compound; functional; remark; result
film of AgAlSe2(101) on RuSe2(100); r²SCAN+rVV10 with HSE06 band edges; -; "valence offset (film less substrate) -0.07 eV; conduction offset (film less substrate) 1.02 eV"
film of hexagonal CdS(10-10) on As2Te3(100); r²SCAN+rVV10 with HSE06 band edges; -; "valence offset (film less substrate) -1.19 eV; conduction offset (film less substrate) 0.34 eV"
film of ZnTe(110) on InGaSb2(100) [zincblende (110)], lattice match 3; r²SCAN+rVV10; this method missed its lab check; "valence offset (film less substrate) -0.69 eV; conduction offset (film less substrate) 1.04 eV"
film of cubic CdSe(100) on InAs(100), lattice match 3; r²SCAN+rVV10 with HSE06 band edges; -; valence offset (film less substrate) -0.54 eV
film of cubic CdS(110) on BeTe(110); r²SCAN+rVV10 with dielectric-dependent hybrid r²SCAN band edges; -; valence offset (film less substrate) -1.53 eV
film of PbSe(100) on Sc2O2S(0001); r²SCAN+rVV10 with HSE06 band edges; -; valence offset (film less substrate) 1.44 eV
film of AlGaAs2(100) [zincblende (110)] on CaPdF6(01-12); r²SCAN+rVV10 with HSE06 band edges; -; "valence offset (film less substrate) 3.21 eV; conduction offset (film less substrate) 0.52 eV"
film of BiOF(001) on Bi2GeTe4(0001); r²SCAN+rVV10 with HSE06 band edges; -; valence offset (film less substrate) -2.18 eV
film of Ba2TiO4(001) on Zr3GeO8(101); r²SCAN+rVV10 with HSE06 band edges; -; "valence offset (film less substrate) 0.20 eV; conduction offset (film less substrate) 0.25 eV"
P3121 Te(10-10) on P4/nmm AcOBr(001); r²SCAN+rVV10 with HSE06 band edges; -; "valence offset (film less substrate) 2.77 eV; conduction offset (film less substrate) -2.01 eV"
film of c-BN(110) on BaTiF6(10-10); r²SCAN+rVV10 with HSE06 band edges; -; "valence offset (film less substrate) 4.31 eV; conduction offset (film less substrate) 3.47 eV"
I-42d AgGaSe2(101) on I-42d MgGeAs2(101), fit 2; HSE06; this method missed its lab check; "valence offset (film less substrate) -0.27 eV; conduction offset (film less substrate) -0.40 eV"
film of GeS2(001) on trigonal La2O3(0001); r²SCAN+rVV10 with HSE06 band edges; -; "valence offset (film less substrate) -0.29 eV; conduction offset (film less substrate) -2.11 eV"
film of InGaAs2(112) [zincblende (110)] on AlInAs2(100) [zincblende (110)], lattice match 3; r²SCAN+rVV10; not checked against measurements; "valence offset (film less substrate) 0.23 eV; conduction offset (film less substrate) -0.66 eV"
film of TiCoSb(100) on LaOS(201); r²SCAN+rVV10 with HSE06 band edges; -; "valence offset (film less substrate) 0.17 eV; conduction offset (film less substrate) -0.95 eV"
P63mc GaN(0001)A on P63/mmc InGaO3(0001); r²SCAN+rVV10 with HSE06 band edges; -; "valence offset (film less substrate) 0.49 eV; conduction offset (film less substrate) 0.39 eV"